Computed values

Task: estimate the r²SCAN+DMFT at 600 K with a fixed double counting result for MnNiAl₂ in P4/mmm, No. 123 (double counting: fixed, kelvin: 600).
Answer: magnetic-ion character at the poorer band edge in DMFT, set to 0 if gapless or if a wide band determines the gap 0.00 %

Task: estimate the r²SCAN+rVV10 result for the neutral point defect V_Hg in HgIn₆Te₄ in P-1, No. 2.
Answer: ΔM_tot per vacancy 0.00 μB